Simulation summary

Compound, System, Theory, Length of the newly formed Zn–P bond in the product [Å], Length of the newly formed C–In bond in the product [Å]
bare InP(110), "reaction Zn(C2H5)2(g) → ZnC2H5* + C2H5* (dissociative adsorption; ZnC2H5 goes to the P atom and C2H5 to the In atom) at two bonded surface atoms (bare In and bare P), A_cell = 1.47 nm²", r2SCAN+rVV10, 2.23, 2.19